When a (11-20)-oriented surface of gold cobalt oxide (AuCoO2) in R-3m (10.0 Å thick layer) is calculated with r2SCAN+rVV10, the largest on-site spin moment is 2.627 μB.

We ran r2SCAN+D3(BJ) on CuSiO3 in Pmma (remark: not the ground state) and found that its largest on-site spin moment is 0.722 μB.

We ran r2SCAN meta-GGA on a (10-10)-oriented surface of zinc rhodium fluoride (ZnRhF6) in R-3 (4.3 Å thick layer) and found that its largest on-site spin moment is 0.726 μB.

When a (010)-oriented slab of barium copper oxide (Ba3Cu2O5) (thickness t ≈ 8 Å (ordered-cell indices), Ca substitution at the outermost Ba sites) is calculated with HSE06 hybrid DFT, the largest on-site spin moment is 0.414 μB.

We ran r2SCAN meta-GGA on a (111)-oriented surface of Co-Ni compound Co3Ni in Pm-3m (6.0 Å thick layer) and found that its largest on-site spin moment is 1.979 μB.

When a molybdenum atom occupying a magnesium lattice site (Mo_Mg) (4-fold site) in low-pressure Mg3BN3 (on 1 of 24 sublattice sites) is calculated with DFT (PBEsol) (remark: doubtful: differences from other cells or methods may come from unequal k-meshes, smearings or other settings), the largest on-site spin moment is 0.749 μB.

We ran MS-B86bl on barium holmium palladium oxide (BaHo2PdO5) in P4/mbm and found that its largest on-site spin moment is 3.896 μB.

We ran HSE06 hybrid DFT on the (11-20) surface of KCrOsO6 in P312 (10.2 Å film) (remark: not the ground state) and found that its largest on-site spin moment is 2.095 μB.

When cesium terbium sulfide (CsTbS2) in R-3m is calculated with HSE06+SOC, the largest on-site spin moment is 5.832 μB and the maximum absolute local orbital moment is 1.203 μB.

When CoTcCl6 in P-31m is calculated with rVV10, the largest on-site spin moment is 2.334 μB.

When RbCoBiCl6 in P312 is calculated with DFT (PBEsol), the largest on-site spin moment is 2.461 μB, the elastic tensor component C11 is 35.19 GPa, the elastic tensor component C12 is 19.60 GPa, the elastic tensor component C13 is 11.36 GPa, the elastic tensor component C33 is 14.95 GPa and the elastic tensor component C44 is -14.08 GPa.

We ran r2SCAN meta-GGA on a neutral missing hydrogen atom (V_H) in a sheet of YHBrI (36-atom simulation cell) (remark: doubtful: differences from other cells or methods may come from unequal k-meshes, smearings or other settings) and found that its largest on-site spin moment is 0.084 μB.

We ran HSEsol on F substituting for O (site 2 of 2) in a sheet of MoO2Cl2 (1 in 8) (remark: doubtful: the result may have an error that comes from the set-up or the analysis) and found that its largest on-site spin moment is 0.252 μB.

When the (100) surface of EuOBr in P4/nmm (9.9 Å film) is calculated with HSE06 hybrid DFT, the largest on-site spin moment is 5.970 μB.

We ran HSE06 hybrid DFT on the Ir-Co-Al compound Ir2CoAl in P3m1 (remark: doubtful: the cells may be in different spin or electronic states, so their differences needn't come from the stated change) and found that its largest on-site spin moment is 1.689 μB.

When calcium manganese mercury oxide (Ca4MnHgO6) in C2/m is calculated with PBEsol+SOC, the largest on-site spin moment is 4.325 μB and the maximum absolute local orbital moment is 0.002 μB.

We ran DFT-LDA on scandium nickel bromide (Sc7NiBr12) in R-3 and found that its largest on-site spin moment is 0.000 μB.

We ran r2SCAN meta-GGA on a two-dimensional structure of copper fluoride (CuF3) and found that its largest on-site spin moment is 1.204 μB.

We ran HSE06 hybrid DFT on a silicon atom occupying a gallium lattice site (Si_Ga) (site 3 of 8) in Ga8Se5S3 in P3m1 (4.17% Si substitution) and found that its largest on-site spin moment is 0.043 μB.

We ran PBEsol+SOC on ErSCl in Pmmn and found that its largest on-site spin moment is 2.604 μB and its maximum absolute local orbital moment is 3.257 μB.

When a neutral Ca vacancy in KCaCl3 in Cmcm (30-atom cell) is calculated with DFT-LDA (remark: doubtful: the cell, or its vacuum, may be too small for this result), the largest on-site spin moment is 0.468 μB.

When the (001) surface of BaAgCrTe3 in P21/m (9.5 Å film) is calculated with WC, the largest on-site spin moment is 3.558 μB.

We ran B3PW91 on BaCoSe2O8 in C2/m and found that its largest on-site spin moment is 2.717 μB and its median energy of optical transitions is 13.33 eV.

We ran DFT-LDA on a neutral missing barium atom (V_Ba) (6-fold site) in barium strontium tantalum oxide (Ba3SrTa2O9) in P63/m (30-atom simulation cell) and found that its largest on-site spin moment is 0.312 μB.

When a neutral V-on-Sr antisite in SrAlVO5 in C2/c (32-atom cell) is calculated with HSE06 hybrid DFT (remark: doubtful: two programs disagree under PBEsol), the largest on-site spin moment is 2.310 μB.

When hexagonal perovskite Ba3CaRu2O9 is calculated with DFT (PBEsol) (remark: not the ground state), the largest on-site spin moment is 1.020 μB.

When a two-dimensional structure of Cr2Se2ClI in Pmm2 (1-layer) is calculated with rVV10, the largest on-site spin moment is 2.905 μB.

We ran rVV10+SOC on a two-dimensional structure of plutonium bromide (PuBr3) in Cmcm (2 layers thick) and found that its largest on-site spin moment is 4.732 μB and its maximum absolute local orbital moment is 2.932 μB.

We ran LDA+U on calcium manganese fluoride (CaMnF6) in P312 and found that its largest on-site spin moment is 2.876 μB.

When the Rh-Cu-Ni-Pd compound Rh2Cu3Ni3Pd4 in I4/mmm is calculated with DFT (PBEsol), the largest on-site spin moment is 0.680 μB.

When a (010)-oriented surface of monoclinic wolframite-type CuWO4 (16.6 Å thick layer) is calculated with HSE06 hybrid DFT (remark: not the ground state; doubtful: two programs disagree under PBEsol), the largest on-site spin moment is 0.813 μB.

When In substituting for Nb in rhombohedral KNbO3 in R3m (1 in 7) is calculated with DFT (PBEsol), the largest on-site spin moment is 0.119 μB.